At the r2SCAN-L level, GaInCa2As2 [P4mm, No. 99] (under an applied pressure of 3 GPa) shows a calculated band gap of 0.0 eV.